Calculated properties

According to transition-state theory on optB88-vdW//r²SCAN+rVV10, the reaction RuO4 → RuO3* + O* (opening one of the surface's Si-O bonds) on dried amorphous SiO2, with strained, exposed Si and 1.4 free OH per nm² (1.45 nm² cell, gas at 10 Pa) (remark: r2SCAN+rVV10 missed its lab check on sticking probabilities; a higher saddle may lie on the way; an unconfirmed saddle; one patch of a glass that a learned potential made; the slab has a lower form; with estimated vibrations) has a log10 of the rate constant of the reaction from the adsorbed state in s⁻¹ (250 °C) of 6.1.